Within r²SCANh, CmCl3 in P63/m (+2.4% shear strain between [11-20] and [1-100]) is found to have a magnetic moment of 1.8 μB per atom.
Within DFT (r2SCAN), W2Ir4CuNi in P4/nmm (+3% biaxial strain in the (001) plane) is found to have a density of states within about 0.4 eV of the Fermi level of 0.594 states/eV per atom and a mean in-plane stress, positive in tension of 10.17 GPa.
LaPtGa5 in P4/mmm was studied in DFT (PBEsol) (remark: doubtful), where its density of states within about 0.2 eV of the Fermi level equals 0.433 states/eV per atom.
Within MACE-MPA-0+D3(BJ) (machine-learned potential), Ga3SbSe2Te4 in Pm (remark: doubtful: it relaxed to a cell whose proportions differ from the given one's by over 8%) is found to have a formation energy of -0.3 eV per atom.
AlBN2 in Pmm2 (at 4 GPa) was studied in r²SCAN+rVV10, where its longest distance from Al to its first shell of neighbours equals 1.805 Å and its change in volume equals -7.825 %.
Within HSE03, AuGe4CdSb4 in P2 (at 3 GPa) is found to have a density of states within about 0.2 eV of the Fermi level of 0.358 states/eV per atom.
MnTi3O8 in R-3m was studied in rev-vdW-DF2, where its formation energy equals -2.8 eV per atom.
La4Au3Pb in Pmm2 (on the lattice of La4Au3Ge) was studied in DFT (r2SCAN), where its bulk modulus equals 79 GPa.
KBrI6 in R-3m was studied in DFT (r2SCAN) (remark: doubtful: it relaxed to a cell whose proportions differ from the given one's by over 8%), where its electron effective mass equals 0.28 electron masses.
Within DFT (PBEsol), CaMgZn2Se4 in P1 is found to have a volume of 26 Å³ per atom.
Within PET-MAD-S 1.6+D3(BJ) (machine-learned potential), SnPt2S3Se3 in P3m1 is found to have an elastic constant C44 of 18.92 GPa and a Poisson's ratio (Hill average) of 0.247.
Within MGGAC, MoRh6Sn in P4/mmm (+2% biaxial strain in the (001) plane) is found to have a density of states within about 0.2 eV of the Fermi level of 0.620 states/eV per atom.